formula & case & method & remark & net s spin on the atom (in its PAW sphere) [electrons] & net p spin on the atom (in its PAW sphere) [electrons] & net d spin on the atom (in its PAW sphere) [electrons] \\
\hline
amorphous InGaZnO4 (cooled at 3 K/ps) & Zn atom (neighbours O at 1.90, 1.93, 2.02 and 2.09 Å; nearest metal Zn at 2.88 Å; 2.78 Å from the defect) at interstitial H (charge 0; as H on metal; nearest metals Zn at 1.8 Å, Ga at 2.7 Å, Zn at 2.8 Å, Ga at 3.1 Å and Ga at 3.2 Å) & DFT-r2SCAN & a learned potential made the glass; this form is never the stable one in HSE06 & -0.001 & -0.001 & 0.003 \\